1. GeBi2Te4 (R-3m), +1.5% [1-100] uniaxial strain, lateral dimensions fixed: r²SCAN+rVV10 avg. NN distance rNN 3.032 Å, distance from tellurium to the closest atom in its first coordination shell 3.005 Å, longest Te–neighbour distance in the first coordination sphere 3.274 Å
2. TaTiFe4 (F-43m), keeping the HfTiFe4 lattice: r²SCAN (remark: doubtful) avg. NN distance rNN 2.592 Å, average of the 16 shortest interatomic distances from the Ta site 2.907 Å
3. LaRhGe3 (I4mm), keeping the LaCoGe3 lattice: r²SCAN avg. NN distance rNN 2.544 Å, average of the 5 shortest interatomic distances from the Rh site 2.398 Å
4. ordered Sc0.875Ga0.125N (P4/mmm), keeping the Sc7InN8 lattice: HSE06 avg. NN distance rNN 2.218 Å, average of the 6 shortest interatomic distances from the Ga site 2.223 Å
5. InAl3As4 (Amm2), on the lattice of InAl3P4: r²SCAN avg. NN distance rNN 2.390 Å, average of the 4 shortest interatomic distances from the As site 2.417 Å
6. HfVW (P3m1), on the lattice of TiVW: r²SCAN avg. NN distance rNN 2.656 Å, average of the 14 shortest interatomic distances from the Hf site 2.874 Å
7. KAs4O6Br (P6/mmm), on the lattice of KAs4O6Cl: HSE06 avg. NN distance rNN 2.061 Å, average of the 24 shortest interatomic distances from the Br site 3.723 Å
8. LiHS (Ama2), keeping the LiHSe lattice: r²SCAN avg. NN distance rNN 1.768 Å, average distance from the S site to its first coordination shell 1.345 Å